Simulation summary

Calculations on interstitial Rh in monoclinic HfO2 (space group P21/c) (charge 0, spin 1/2, about C1 symmetry, nucleus: O with 3 Hf at 2.10 to 2.14 Å and 1 Rh at 2.22 Å, 2.22 Å from the atom with the most spin) with PBEsol on HSE06 geometries (remark: this charge is never the stable one) yield a ¹⁷O isotropic hyperfine coupling constant of -47.7 MHz, a ¹⁷O anisotropic HFCC A_aniso (A∥ = A_iso + 2A_aniso) of -10.3 MHz and a spin density integrated over the atom's Voronoi cell of 0.067 electrons. Calculations on Ir on Al's site in α-Al2O3 (space group R-3c) (charge +2, spin 1, about C1 symmetry, nucleus: O with 3 Al at 1.88 to 2.04 Å and 1 Ir at 1.93 Å, 1.93 Å from the atom with the most spin) with DD-PBE0 on HSE06 geometries yield a ¹⁷O isotropic hyperfine coupling constant of -6.75 MHz, a ¹⁷O anisotropic HFCC A_aniso (A∥ = A_iso + 2A_aniso) of -10.9 MHz, a ¹⁷O quadrupole coupling constant of -5.18 MHz and a spin density integrated over the atom's Voronoi cell of 0.118 electrons. With r2SCAN on HSE06 geometries, we obtain for F on O's site next to La on Zr's site in monoclinic ZrO2 (space group P21/c) (charge +1, spin 1/2, on the O site with 3 Zr at a mean 2.09 Å, about C1 symmetry, nucleus: O with 2 Zr at 2.06 to 2.12 Å, 1 O at 2.10 Å and 1 La at 2.36 Å, with the most spin) (remark: a lower, rearranged state exists; in a test radical the isotropic part was over 25% off the all-electron value) a ¹⁷O isotropic hyperfine coupling constant of -78.7 MHz and a ¹⁷O anisotropic HFCC A_aniso (A∥ = A_iso + 2A_aniso) of -75.9 MHz.